## orthorhombic NiYO$_{3}$
r2SCAN+U results
zz component of the Y electric-field-gradient tensor in its principal axis system: -6.07 ×10²¹ V/m²
quadrupole asymmetry parameter for yttrium: 0.02
zz component of the Ni electric-field-gradient tensor in its principal axis system: -0.98 ×10²¹ V/m²
quadrupole asymmetry parameter for nickel: 0.58
Ni quadrupolar coupling constant C$_{Q}$ (absolute value): 3.84 MHz
max. NQR freq. (Ni): 2.02 MHz

## AuAsO$_{4}$ (C2/c)
DFT-r2SCAN results
zz component of the As electric-field-gradient tensor in its principal axis system: 1.32 ×10²¹ V/m²
quadrupole asymmetry parameter for arsenic: 0.62
As quadrupolar coupling constant C$_{Q}$ (absolute value): 9.90 MHz
max. NQR freq. (As): 5.26 MHz

## Ta$_{4}$HfB$_{6}$ (Cmmm)
DFT-r2SCAN results
zz component of the Hf electric-field-gradient tensor in its principal axis system: 6.81 ×10²¹ V/m²
quadrupole asymmetry parameter for hafnium: 0.04
Hf quadrupolar coupling constant C$_{Q}$ (absolute value): 555 MHz
max. NQR freq. (Hf): 119 MHz

## Bi$_{12}$SbO$_{20}$ (I23)
DFT-r2SCAN results
zz component of the Bi electric-field-gradient tensor in its principal axis system: -58.0 ×10²¹ V/m²
quadrupole asymmetry parameter for bismuth: 0.28
Bi quadrupolar coupling constant C$_{Q}$ (absolute value): 592 MHz
max. NQR freq. (Bi): 98.0 MHz
zz component of the Sb electric-field-gradient tensor in its principal axis system: 0.00 ×10²¹ V/m²